Computed values

## SrGe2Se3 (P-3m1)
r2SCAN results
atomic volume: 25 Å3/atom

## CuAuScMg (F-43m)
r2SCAN results
atomic volume: 17 Å3/atom

## SnCsTe2S (P1)
LDA results
atomic volume: 35 Å3/atom

## full-Heusler FeCo2Si, +1.5% biaxial strain in the (001) plane
r2SCAN results
atomic volume: 11 Å3/atom

## HgSn3S4 (Cmmm)
LDA results
atomic volume: 22 Å3/atom

## Ti2ZrSSe5 (Cm)
rVV10 results
atomic volume: 23 Å3/atom

## Al2In3N2P3 (R3m)
r2SCAN results
atomic volume: 19 Å3/atom

## MgAuZn2 (I4/mmm)
r2SCAN results
atomic volume: 16 Å3/atom

## KLiPdO2 (C2/m)
r2SCAN results
atomic volume: 16 Å3/atom

## Cd2SePo (I-42d)
vdW-DF2 results
atomic volume: 37 Å3/atom

## La4S2TeSeH4 (C2/m), +0.75% biaxial strain in the (010) plane
SevenNet-0 (machine-learned potential) results
atomic volume: 20 Å3/atom

## Rh5W3 (Amm2), at 3 GPa
r2SCAN results
atomic volume: 14 Å3/atom